Calculated properties

crystal	space group	case	theory	nearest-neighbor P–O distance [Å]	bond-stretching force constant k between P and its nearest O neighbor [eV/Å²]	2nd to 3rd shortest P–O interatomic distance [Å]	P–O stretching force constant for the 2nd to 3rd nearest O atoms [eV/Å²]	nearest-neighbor P–Hf distance [Å]	bond-stretching force constant k between P and its nearest Hf neighbor [eV/Å²]
monoclinic HfO2	P21/c	interstitial P, charge +3	DFT-HSE06	1.58	27.2	1.60	21.7	2.44	18.1